Computed values

crystal & case & theory & remark & result \\
\hline
α-cristobalite SiO2(101) with 4.9 single silanols per nm² & O atom (in F4HO2W; bonded to H and O; donating an H bond to O) of the adsorbed product of the step O-WF5* + H2O2 → O-WF4(OOH)* + HF (earlier: WF6 binds at O-H and loses F as HF), coverage 0.61 per nm² & HSE06 ΔSCF on r²SCAN+rVV10 geometries & its lab check passed, but had no case like this; the product may have lower forms; less sure, as electrons probably drifted into a level that the hole pulls down & E$_B$(O 1s) (adsorbate-free surface E$_{vac}$ = 0, calibrated to one experimental line) 539.76 eV; O 1s core-level shift with respect to the substrate line 1.81 eV \\
OH-terminated m-ZrO$_2$(001) (7.5 bridging OH nm⁻²) & surface O atom (bonded to H and 2 Zr, and to Ti of the adsorbate; 0.1 Å above the adsorbate-free surface's top heavy atom) beside the adsorbed product of the step O-H* + Ti(OiPr)4 → O-Ti(OiPr)3* + iPrOH, adsorbate coverage of 0.93 per nm² & HSE06 ΔSCF on r²SCAN+rVV10 geometries & its lab check passed, but had no case like this; the product may have lower forms & E$_B$(O 1s) (adsorbate-free surface E$_{vac}$ = 0, calibrated to one experimental line) 537.07 eV; O 1s core-level shift with respect to the substrate line 2.02 eV \\
a-Al$_2$O$_3$ (7.2 OH/nm²) & surface O atom (bonded to 2 Al, and to Zn of the adsorbate; 2.2 Å below the adsorbate-free surface's top heavy atom) beside the adsorbed product of the step O-H* + ZnEt2 → O-ZnEt* + C2H6, adsorbate coverage of 0.90 per nm² & HSE06 ΔSCF on r²SCAN+rVV10 geometries & its lab check passed, but had no case like this; one small patch, and a learned potential made the glass; the surface is metastable, as it has a lower form; the product may have lower forms & E$_B$(O 1s) (adsorbate-free surface E$_{vac}$ = 0, calibrated to one experimental line) 536.08 eV; O 1s core-level shift with respect to the substrate line 0.09 eV \\
bare monoclinic HfO2(001) & O atom (in CHO2; bonded to C, and to Hf of the surface; one of 2 alike) of reacted HCOOH (split into CHO2 (on Hf) and H (on O)), coverage 0.95 per nm² & r²SCAN ΔSCF on r²SCAN+rVV10 geometries & its lab check passed, but had no case like this; the surface is metastable, as it has a lower form; other products may be lower & E$_B$(O 1s) (adsorbate-free surface E$_{vac}$ = 0, calibrated to one experimental line) 538.33 eV; O 1s core-level shift with respect to the substrate line 2.29 eV; ΔBE_initial(O 1s) vs. substrate peak 1.23 eV; O 1s core-level shift from the substrate line (final-state part only) 1.06 eV \\